Computed values

r2SCAN molecular dynamics run on Cl-terminated Si(100)-(2×1) (one Cl per dimer atom), one impact of a neutral 15 eV Ar atom, incident along the normal, aimed at a point 0.1 Å from the highest atom, which is Cl, on a line that passes 0.10 Å from Cl 1.9 Å above the top and 0.67 Å from Si at the top, slab at 0 K (remark: not checked against measurements; one trajectory, not a mean) finished: number of target bonds broken and not re-formed = 0.00